DFT results

[DFT (r2SCAN)] Cu2SnTe3 [Cm], Se substituting for Sn, 1 in 5: mean density of states in a window of roughly ±0.4 eV centred on EF = 0.335 states/eV per atom
[DFT (r2SCAN)] monoclinic CaRuBi2O8 [No. 10], neutral Ca-on-Bi antisite defect, supercell size: 24 atoms: mean density of states in a window of roughly ±0.4 eV centred on EF = 0.315 states/eV per atom
[v2-sregTM] Ti2AlN [P63/mmc], Ag substituting for Al, 25% Ag: mean density of states in a window of roughly ±0.4 eV centred on EF = 0.470 states/eV per atom
[DFT (r2SCAN)] tetragonal MnFePt3Ni3 [No. 115], Ti-for-Mn substitution, sublattice concentration 1/4: mean density of states in a window of roughly ±0.4 eV centred on EF = 0.491 states/eV per atom, spin polarization around the Fermi energy = -32.52 %, total spin magnetic moment of the cell = 37.99 μ_B, largest local magnetic moment (spin contribution) = 4.058 μ_B
[HSE12] Ti2Sn3SSe9 [P1], neutral Sn vacancy (site 2 of 3), 30-atom cell: mean density of states in a window of roughly ±0.4 eV centred on EF = 0.195 states/eV per atom
[hybrid DFT (HSE06)] triclinic Ba2SrIn [No. 1]: mean density of states in a window of roughly ±0.4 eV centred on EF = 0.973 states/eV per atom
[r2SCAN+rVV10] monoclinic Ag3Zn3Al2 [No. 12]: mean density of states in a window of roughly ±0.4 eV centred on EF = 0.231 states/eV per atom
[HSEsol] cubic Sc3SnO [No. 221]: mean density of states in a window of roughly ±0.4 eV centred on EF = 0.785 states/eV per atom
[DFT (r2SCAN)] rhombohedral CrNbCN [No. 160]: mean density of states in a window of roughly ±0.4 eV centred on EF = 0.206 states/eV per atom, spin polarization around the Fermi energy = -61.90 %, largest local magnetic moment (spin contribution) = 2.251 μ_B
[GAM] monoclinic YRh2PtB [No. 10], Zr-for-Y substitution, sublattice concentration 1/6: mean density of states in a window of roughly ±0.4 eV centred on EF = 0.343 states/eV per atom
[mBEEF] orthorhombic Ni6AuIn3Sn2 [No. 25], Ga-for-Sn substitution (site 1 of 2), sublattice concentration 1/4: mean density of states in a window of roughly ±0.4 eV centred on EF = 0.608 states/eV per atom
[r2SCAN+D3(BJ)-ATM+SOC] rhombohedral Nb2VWC3 [No. 160], neutral missing vanadium atom, supercell size: 28 atoms: mean density of states in a window of roughly ±0.4 eV centred on EF = 0.439 states/eV per atom